Simulation summary

PBEsol predicts that NbW2B6 (No. 166) (remark: doubtful: the cell and its end members may not have kept one structure) has an energy of mixing from NbB2 and WB2 in the P6/mmm structure of -19.02 meV/atom. mBJ predicts that BeCd3Te4 (No. 121) has a computed smallest direct gap of 2.105 eV. HSE06 gives Mg4Sn3GeN8 (No. 1) a computed band gap of 2.64 eV. MS0 predicts that Pt3Ni2In (No. 123) (at the lattice parameters of Pt3Ni2Au) has a magnetic moment of 0.45 μB per atom. MACE-MPA-0 (machine-learned potential) gives Na3TeF (Pm-3m) (remark: without LO-TO splitting) a highest zone-center phonon of 222 cm⁻¹. optB88-vdW gives Mg3CuNi2In3 (No. 189) a computed band gap of 0.00 eV. MACE-MPA-0 (machine-learned potential) predicts that BeCd3STe3 (No. 156) has a formation energy of -0.32 eV per atom. PET-OMat-S (machine-learned potential) gives SrMgAu2Si2 (No. 164) a bulk modulus of 70 GPa.